Formula; Theory; Mixing enthalpy with respect to P21/c As2O3 and P21/c Sb2O3 [meV per atom]
stibioclaudetite (SbAsO3); MACE-MPA-0+D3(BJ) (machine-learned potential); -28.19